[DFT-PBEsol] V4CrNi (P4/mmm): bulk modulus K = 219 GPa